Calculated properties

According to r2SCAN + SOC, La3Fe2Ga3 (C2/m) has a magnetic anisotropy constant K of 0.40 MJ/m³, an anisotropy energy E_ani of 0.23 meV per magnetic atom, a μ₀H_K of 4.5 T, a magnetic hardness parameter κ of 3.18, a theoretical limit of the magnetic energy product (BH)_max of 10 kJ/m³ and a spin magnetization of 0.22 T. According to DFT-HSE06, CeV2O6(IO3) (Pbcm) has a computed band gap Eg of 1.8 eV. At the DFT-r2SCAN level, Na4Ho3BiO8 (R-3m) shows a Ho–O nearest-neighbor distance of 2.28 Å, a Bi–O nearest-neighbor distance of 2.37 Å and a Na–O nearest-neighbor distance of 2.45 Å. At the r2SCAN+U level, cobaltaustinite (CaCo(AsO4)(OH)) shows a 4p-projected electron count per As site in the occupied bands of 1.2, a band center ε_4p − E_VBM of occupied As states of -5.80 eV, a 2p-projected electron count per O site in the occupied bands of 5.1 and a band center ε_2p − E_VBM of occupied O states of -3.65 eV.